compound & symmetry & case & functional & remark & isotropic ⁵⁷Fe hyperfine coupling a [MHz] & axial ⁵⁷Fe hyperfine coupling b (A∥ = a + 2b) [MHz] \\
\hline
beta-Ga$_2$O$_3$ & C2/m, monoclinic & (Fe$_\text{Ga}$ + Li$_\text{Ga}$) complex, charge +1, spin 3, on the Ga site with 4 O at a mean 1.84 Å and the Ga site with 6 O at a mean 2.00 Å, about C1 symmetry, nucleus: Fe with 6 O at 1.71 to 2.13 Å, part of the defect and with the most spin & DD-PBE0 on HSE06 geometries & transition-metal guests' couplings missed their lab check; the orbital term is left out, and may be large & -12.7 & -2.69 \\